Formula	Space group	Theory	net magnetization [Bohr magnetons per atom]
Co3CuGe4	R3	DFT-r2SCAN	0.12